Simulation summary

interstitial O2 in amorphous In-Zn-O (In:Zn = 2:1) (vs. gas-phase O2, Fermi level set to the CB edge) was studied in HSE06 (relaxed in HSE06) (remark: a learned potential made the glass; not checked against measurements, and a related check on crystals missed; without dispersion), where its std. dev. of E_form over sites bordering voids at charge 0 equals 0.41 eV, its std. dev. of E_form over sites bordering voids at charge -1 equals 0.44 eV and its std. dev. of E_form over sites bordering voids at charge -2 equals 0.47 eV.
Within ωB97M-V//ωB97X-D3(BJ), the gas-phase dissociation Al(NCO)3⁺ → Al(NCO)2 + NCO⁺ (remark: not checked against measurements) is found to have an energy change on dissociation at 0 K of 6.19 eV.
the scission by HF(aq) with HCl(aq) of the Si–N bond in the Si(OH)3-N(SiH3)2 cluster model of SiN_x (3 additional explicit water molecules, 1 M preassociated etchant, associative pathway) was studied in ωB97M-V/SMD//B3LYP-D4 (remark: this method missed its lab check), where its ΔE_elec of the reactant complex vs. separated reactants equals -49.4 kJ mol⁻¹, its ΔE_el(separated reactants → TS1, Si–F formation + H transfer) equals -23.1 kJ mol⁻¹, its E_el(adduct intermediate) − E_el(separated reactants) equals -89.9 kJ mol⁻¹, its electronic energy ΔE of the second TS (rupture of the Si–N bond) measured from the separated reactants equals -84.4 kJ mol⁻¹ and its E_elec(PC) rel. to isolated reactants equals -113.8 kJ mol⁻¹.
Within CCSD(T)//ωB97X-D3(BJ), gaseous TiF3 (name: titanium trifluoride) (remark: not checked against measurements) is found to have an adiabatic IE of 9.40 eV and a vertical electron affinity EA_v of 0.98 eV.
Within r2SCAN, polar orthorhombic Hf0.5Zr0.5O2 (space group Pca2_1) with 6.25% of the cations replaced by Al and 6.25% by Ta (stress-free, single Hf14Zr14Al2Ta2O64 special quasirandom structure, collective polarization reversal through the nonpolar tetragonal intermediate) (remark: the same calculation in r2SCAN+rVV10 missed its lab check; the tetragonal structure is distorted; real films switch at far lower fields) is found to have a homogeneous-switching coercive field from the path's steepest slope, forward of 9.2 MV/cm and a backward intrinsic coercive field (maximum-slope estimate from the switching path) of 10.2 MV/cm.
silicon carbide (space group P63mc) (4H phase, stretched in the [2-1-10] direction, transverse and shear stresses relaxed) was studied in PBEsol, where its true tensile stress at 1% strain equals 4.54 GPa, its true tensile stress at 2.5% strain equals 10.9 GPa, its true tensile stress at 5% strain equals 20.5 GPa, its true tensile stress at 7.5% strain equals 28.7 GPa, its true tensile stress at 10% strain equals 35.8 GPa and its true tensile stress at 12.5% strain equals 41.6 GPa.
Within rev-vdW-DF2, the (101) surface of copper dialuminide (space group I4/mcm) (outer planes as cut: Al/Cu/Al/Al at depths of 0.0/0.3/0.7/1.9 Å, axes: 6.0 × 6.0 × 4.9 Å) (remark: not checked against measurements) is found to have a γ_surf of 1.26 J/m².
interstitial oxygen in a stack of amorphous Al2O3 sandwiched between TaN(001) electrodes with 4.8 more O atoms per nm² (d = 1.7 Å from the electrode's outermost plane, interface 1, 8.0×10¹³ cm^-2) was studied in PBEsol (remark: one site in one model; not checked against measurements), where its formation energy at the metal gate Fermi level, chemical potential from O2 molecules equals -2.69 eV.